Calculated properties

## Ba2ZrS4 in I4/mmm
r2SCAN+SOC results
remark: The undoped crystal's own electrons and holes change the coefficient by 10 μV/K or more up to 10¹⁹ per cm³ at 900 K, and the second set's often at heavier doping and lower temperature too. Those values, of which some even have their sign reversed, hang on the gap, and on giving electrons and holes the same relaxation time. r2SCAN usually makes a gap too narrow. HSE06 gives these bands a gap of 1.35 eV
600 K conductivity-to-relaxation-time ratio (undoped): 0.0023 ×10¹⁸ per Ω m s
900 K conductivity-to-relaxation-time ratio (undoped): 0.075 ×10¹⁸ per Ω m s

## Cl₂NiO₈ in R3̄, No. 148
r2SCAN+rVV10 results
phonon free energy at 50 K: 94 meV atom⁻¹
phonon free energy at 100 K: 92 meV atom⁻¹
phonon free energy at 200 K: 83 meV atom⁻¹
phonon free energy at 298 K: 69 meV atom⁻¹
phonon free energy at 600 K: -8 meV atom⁻¹
phonon free energy at 1000 K: -159 meV atom⁻¹

## AuHf in P4/nmm, No. 129
PBEsol+SOC results
superconducting transition temperature for μ* = 0.10: 0.00 K
superconducting transition temperature for μ* = 0.16: 0.00 K

## ZnInGeAs3 in Cm, electrons
r2SCAN+SOC results
remark: The undoped crystal's own electrons and holes change the coefficient by 10 μV/K or more up to 10¹⁸ per cm³ at 300 K, up to 10¹⁹ at 600 K and up to 10²⁰ at 900 K, and the second set's often at heavier doping and lower temperature too. Those values hang on the gap, and on giving electrons and holes the same relaxation time. r2SCAN usually makes a gap too narrow. HSE06 gives these bands a gap of 0.25 eV
Seebeck coefficient (1e+18 cm⁻³ doping, 600 K): -69 μV K⁻¹
Seebeck coefficient (1e+19 cm⁻³ doping, 600 K): -140 μV K⁻¹
Seebeck coefficient (1e+20 cm⁻³ doping, 600 K): -116 μV K⁻¹

## NaCl-type BiSc, valence-band holes
r2SCAN+SOC results
remark: The undoped crystal's own electrons and holes change the coefficient by 10 μV/K or more up to 10²¹ per cm³ at 300 K, up to 10²¹ at 600 K and up to 10²¹ at 900 K, and the second set's often at heavier doping and lower temperature too. Those values, of which some even have their sign reversed, hang on the overlap, and on giving electrons and holes the same relaxation time. r2SCAN can close a real gap. HSE06 gives these bands no gap
Seebeck coefficient (1e+18 cm⁻³ doping, 900 K): -16 μV K⁻¹
Seebeck coefficient (1e+19 cm⁻³ doping, 900 K): -15 μV K⁻¹
Seebeck coefficient (1e+20 cm⁻³ doping, 900 K): -15 μV K⁻¹
Seebeck coefficient (1e+21 cm⁻³ doping, 900 K): -6 μV K⁻¹

## alpha-O₈P₂Sr₃ in R3̄m, No. 166
DFT-r2SCAN results
phonon cutoff frequency: 1155 1/cm
ωLO,max at Γ: 1155 1/cm
average phonon frequency ⟨ω⟩: 428 1/cm
ΘD from the first moment of the phonon DOS: 820 K
width of the largest phonon bandgap: 320 1/cm
energy of zero-point lattice vibrations: 79.5 meV atom⁻¹

## Cl₂Cu₂O in Fddd, No. 70
DFT-r2SCAN results
average Cu vibrational frequency ωav: 187 1/cm
average O vibrational frequency ωav: 452 1/cm
average Cl vibrational frequency ωav: 180 1/cm

## Cs₂Pd₃Se₄ in Fmmm, No. 69, temperature: 300 K
r2SCAN+rVV10 results
phonon frequency below which 50% of the heat is carried: 39 1/cm
phonon frequency below which 90% of the heat is carried: 103 1/cm

## CaGeO₅Ti in C2/c, No. 15
DFT-r2SCAN results
remark: has imaginary modes
most imaginary phonon frequency: -89 1/cm
phonon cutoff frequency: 889 1/cm

## Mn₂MoP₁₂ in C2/c, No. 15
DFT-r2SCAN results
Mo root mean square displacement (1D RMSD) at 298 K: 0.048 Å
Mn root mean square displacement (1D RMSD) at 298 K: 0.048 Å
P root mean square displacement (1D RMSD) at 298 K: 0.060 Å

## Nb12WO33 in C2, electrons
r2SCAN+SOC results
Seebeck coefficient (1e+18 cm⁻³ doping, 900 K): -663 μV K⁻¹
Seebeck coefficient (1e+19 cm⁻³ doping, 900 K): -465 μV K⁻¹
Seebeck coefficient (1e+20 cm⁻³ doping, 900 K): -271 μV K⁻¹
Seebeck coefficient (1e+21 cm⁻³ doping, 900 K): -117 μV K⁻¹

## Ga₂Ge₂O₇ in C2/m, No. 12, valence-band holes
HSE06+SOC results
Seebeck coefficient (1e+18 cm⁻³ doping, 600 K): 810 μV K⁻¹
Seebeck coefficient (1e+19 cm⁻³ doping, 600 K): 612 μV K⁻¹
Seebeck coefficient (1e+20 cm⁻³ doping, 600 K): 415 μV K⁻¹
Seebeck coefficient (1e+21 cm⁻³ doping, 600 K): 225 μV K⁻¹